First-principles data

bilayer of GaSe-type Ga2SeTe (Te-Ga-Ga-Se from the bottom) on GaSe-type Ga2SeTe (Se-Ga-Ga-Te from the bottom) in AbbA AbbA stacking, stacking sequence read from the bottom up, capital letters denote anions | optB86b-vdW (remark: not checked against measurements; sensitive to the choice of valence shells) | stacking energy relative to AbbA BccB: 81.36 meV per unit cell | interlayer spacing d (between the facing atomic planes): 4.177 angstrom